Computed values

PBEsol on rescaled r2SCAN geometries run on Ru1 Si1 (space group Pm-3m), V_Ru–S complex (remark: not checked against measurements; the small cell strains the interstitial, raising its energy) finished: log10 of the vacancies per host atom needed to trap half of the S (100 °C) = -52.7, log10 of the vacancies per host atom needed to trap half of the S (400 °C) = -29.6, log10 of the vacancies per host atom needed to trap half of the S (800 °C) = -18.8